Simulation summary

compound  symmetry  method  remark  highest zone-center phonon frequency [cm⁻¹]
monoclinic ordered In<sub>1.5</sub>Al<sub>0.5</sub>O<sub>3</sub>  Cm  MACE-MPA-0+D3(BJ) (machine-learned potential)  without LO-TO splitting  690